Calculated properties

transition state for diffusion of F into the Si-terminated tetragonal MoSi2(112) surface, the most weakly bound atom of an adsorbed layer of 4.8 F atoms/nm² (4 per cell), with the others left on the surface, between its most stable site up to 2.15 Å deep and that 2.15 to 4.3 Å deep by rev-vdW-DF2 -> nearest-neighbor F–F distance between this atom and the rest of the layer 4.51 Å